First-principles data

Calculations on the reaction O-H* + Hf(OtBu)4 → O-Hf(OtBu)3* + tBuOH (Hf(OtBu)4 = tetrakis(tert-butoxo)hafnium) at a full inhibitor layer of (dimethylamino)trimethylsilane (bound by SiMe3(NMe2) + H* → SiC3H9* + C2H7N; 2.5 per nm²) on amorphous HfO2 with 6.7 OH/nm² (surface cell area 1.19 nm², p = 10 Pa) with transition-state theory on ωB97M-V//r²SCAN+rVV10 (remark: not checked against measurements; a surface atom is drawn up, over an unknown barrier; an unconfirmed saddle; crowded by its periodic images; one patch of a glass that a learned potential made; the top may be a constrained point on the way into the layer; with estimated vibrations) yield a common logarithm of the net per-site reaction rate in s⁻¹ at 150 °C, competition from other reactions ignored of -10.4, a common logarithm of the net per-site reaction rate in s⁻¹ at 250 °C, competition from other reactions ignored of -9.7 and a common logarithm of the net per-site reaction rate in s⁻¹ at 350 °C, competition from other reactions ignored of -9.2.